compound & space group & case & lab value & theory & remark & result \\
\hline
CdGePAs & No. 160 & (11$\bar{2}$0)-oriented surface, 10.2 Å thick & - & DFT-PBE & - & electron affinity (EA) 4.7 eV \\
Bi$_{4}$Sb$_{4}$S$_{6}$Te$_{5}$Se & No. 6 & - & - & PBE+D3(BJ) & - & theoretical E$_{gap}$ 0.5 eV \\
BiAgCs$_{2}$IBr$_{5}$ & No. 107 & - & - & HSE06@PBE & - & theoretical E$_{gap}$ 1.8 eV \\
Co & - & (001) film, about 10 Å thick, with Pt for the outermost Co & - & DFT (LDA) & doubtful & magnetization M 1.2 μB per atom \\
ordered GaAs$_{0.25}$Sb$_{0.75}$ & No. 156 & neutral antisite arsenic on the antimony sublattice (site 1 of 3), 32-atom supercell, referenced to the pure elements & - & PET-OMat-S (machine-learned potential) & - & E$_{form}$ -0.3 eV \\
bismuth oxyselenide & No. 139 & neutral antisite selenium on the bismuth sublattice, 25-atom supercell & - & DFT-PBE & doubtful & net spin magnetization integrated over the cell 0.407 Bohr magnetons; largest local magnetic moment (spin contribution) 0.100 Bohr magnetons \\
Pb$_{3}$GeSe$_{4}$ & No. 139 & - & - & rev-vdW-DF2 & - & volume 28 Å³ per atom \\
Mo3S4Se2 & - & sheet & - & DFT-PBE & doubtful & valence band maximum below the vacuum level 6.0 eV \\
GaAl5N6 & Cm & neutral N vacancy (site 6 of 6), 36-atom cell, from the pure elements & - & DFT-PBE & - & E$_{form}$ 5.2 eV \\
CoFeB$_{2}$ & No. 26 & - & - & MACE-MPA-0 (machine-learned potential) & - & volume 8 Å³ per atom \\
BiSbSeTe$_{2}$ & No. 11 & - & - & MACE-MPA-0+D3(BJ) (machine-learned potential) & without LO-TO splitting & highest-frequency Γ mode without LO–TO splitting 174 cm^-1 \\
Hf3Zr3C2N2 & P1 & Se substituting for N (next to 4 Hf and 2 Zr), 1 in 6 & - & DFT-r2SCAN & - & density of states within about 0.4 eV of the Fermi energy 0.431 states/eV per atom \\
ordered Hf$_{0.5}$Zr$_{0.5}$N & No. 164 & bismuth-for-hafnium substitution, on 1 of 8 sublattice sites & - & DFT-r2SCAN & - & density of states within about 0.4 eV of the Fermi energy 0.247 states/eV per atom \\
W3GeSi5 & Fmm2 & (100) surface, 4.6 Å film & - & DFT-PBEsol & - & density of states within about 0.2 eV of the Fermi energy 0.740 states/eV per atom \\
Ga$_{2}$AsI & No. 8 & - & - & DFT (LDA) & - & density of states within about 0.4 eV of the Fermi energy 0.185 states/eV per atom \\
AgReO4 & I41/a & (001) surface, 11.6 Å film & - & DFT-PBE & - & valence band maximum below the vacuum level 7.4 eV \\
germanium dioxide & No. 155 & - & GeO2 (phase not stated): formation enthalpy = -1.917 eV/atom (298 K) & optB86b-vdW & doubtful: it includes the strain energy of another functional's geometry & ΔH$_{f}$ -1.6 eV atom⁻¹ \\
Cu$_{3}$MgS$_{2}$Se$_{2}$ & No. 156 & - & - & DFT-r2SCAN & - & a 3.807 Å; lattice parameter c 12.73 Å \\
Ga3Al2P5 & R3m & (11-20) surface, 3.9 Å film & - & DFT-PBE & - & average nearest-neighbour interatomic distance 2.304 Å; height difference between the highest and lowest nuclei in the film 2.345 Å; minimum atomic pair distance r$_{min}$ 2.302 Å \\
WMoTe4 & Pmn21 & sheet, 4 layers & - & r2SCAN+SOC & - & work function Φ 4.5 eV \\
NiCoGeSi & No. 25 & - & - & DFT-PBEsol & - & density of states within about 0.2 eV of the Fermi energy 0.535 states/eV per atom; mean Fermi velocity ⟨v$_{F}$⟩ 3.172 10⁵ m/s \\
Zn$_{5}$MgO$_{6}$ & No. 156 & - & - & HSE06@PBE & - & theoretical width of the largest electronic gap close to E$_{F}$ 2.702 eV; theoretical HOMO-LUMO gap 2.702 eV \\
NiRuHf$_{2}$ & No. 123 & - & - & DFT-PBEsol & - & Θ$_{D}$ (elastic) 300.0 K \\
rock-salt lead selenide & No. 225 & (001)-oriented surface, 12.4 Å thick & - & DFT-r2SCAN & doubtful: it includes the strain energy of another functional's geometry & surface formation energy 0.2 J/m² \\